Simulation summary

Formula	Symmetry	Case	Method	Surface energy γ [J/m2]
hexagonal ZnMn<sub>3</sub>Nb<sub>3</sub>GeSi	P-6, No. 174	(10-10) slab	DFT (r2SCAN)	2.1